Q: What does PBE0 give for the sodium sulfide Na$_{2}$S$_{3}$ [Cmc2$_{1}$, no. 36]?
A: The computed band-gap energy is 2.96 eV.

Q: What does HSE03 give for graphite (C) [P6$_{3}$/mmc, no. 194]?
A: The computed band-gap energy is 0.00 eV.
Experimentally, C (P63/mmc) has a band gap of 0.0 eV (graphite, 0 K).